DFT results

When Sn-119 Mossbauer data on FrAuSn₂ (Cmcm) is calculated with r²SCAN, the isomer shift (IS) at the Sn site relative to CaSnO₃ or SnO₂ is 2.38 mm/s, the quadrupole splitting (QS) at the Sn site is 0.46 mm/s, the main component Vzz of the EFG tensor at Sn is -5.53 ×10²¹ V/m² and the EFG asymmetry (Sn) is 0.03.

When Mg₃IrCu (Cmcm) is calculated with r²SCAN, the C_abs/V of a small sphere in water (400–700 nm) is 22 μm²/μm³ and the C_abs/V of a small sphere in water (700–1350 nm) is 4.1 μm²/μm³.

When NbMn4In (F-43m) is calculated with r²SCAN, the main component Vzz of the EFG tensor at Nb is -3.32 ×10²¹ V/m², the EFG asymmetry (Nb) is 0.00, the Nb quadrupolar coupling magnitude is 25.7 MHz, the max. NQR freq. (Nb) is 4.28 MHz, the main component Vzz of the EFG tensor at Mn is -4.11 ×10²¹ V/m² and the EFG asymmetry (Mn) is 0.62.

We ran r²SCAN on CaZn3O4 (Cm) and found that its Pugh's ratio B/G is 4.68, its longitudinal speed of sound is 5.75 km s⁻¹, its transverse speed of sound is 2.35 km s⁻¹, its average sound speed v_avg is 2.65 km s⁻¹, its Debye temp. is 336 K and its minimum lattice contribution to the thermal conductivity is 1.0 W/(m K).